At the r²SCAN level, Y16ZnSi11 [P-4] shows an incompressibility of 71 GPa.
At the r²SCAN level, La1 Sn4 Te2 [P-3m1] shows a magnetic moment of 0.00 Bohr magnetons per atom.
According to r²SCAN, O4 Pd1 Rh1 [P2/m] has a shear elastic modulus of 98 GPa and an elastic modulus of 255 GPa.
At the B3LYP level, Al16 Cu15 Rh1 S16 Te16 [P1] (spin-paired calculation) shows a density of 4.41 g/cm3.
At the r2SCAN+rVV10 level, Mg2In2Se5 [Pm] shows an energy per unit area required to peel a layer from the bulk of 26.0 meV/Å^2 and an exfoliation energy E<sub>exf</sub> (dispersion term omitted) of 11.7 meV/Å^2.
According to r2SCAN+rVV10, BeGeAs2 [I-42d] has a V/N of 19.6 Å³/atom.
At the r2SCAN+U level, Nb7 O32 Si1 V8 [P1] (remark: the magnetic order is undecided) shows a magnetic moment of 0.15 Bohr magnetons per atom.
According to an estimate of Ce³⁺'s light (r2SCAN+U ΔSCF and a learned potential's force constants), O6 Sc1 Sr3 Y1 [R-3c] has an estimated Stokes shift for trivalent cerium of 0.23 eV and an estimated spectral width of each of the two luminescence bands of trivalent cerium at 300 K of 205 meV.
At the G₀W₀@r2SCAN level, CaO (calcia) [Cmcm] shows a minimum vertical band gap from one-shot GW with spin-orbit coupling of 5.62 eV and a calculated offset of the smallest direct gap above the band gap in G0W0 with SOC of 0.00 eV.
At the HSE level, Ga4Sb3As [P3m1] shows a calculated electronic band gap of 0.00 eV. Experimentally, GaAs0.25Sb0.75 (alloy, F-43m) has a band gap of 0.68 eV (polycrystal, 300 K, optical).
At the HSE level, Mo2 Nb3 O14 Rb1 [R-3m] shows a magnetic moment of 0.00 Bohr magnetons per atom.
At the r2SCAN+rVV10 level, Ag2 S1 Se2 Sn1(100) surface [Cmc2<sub>1</sub>] shows a valence band maximum below the vacuum level of 5.57 eV.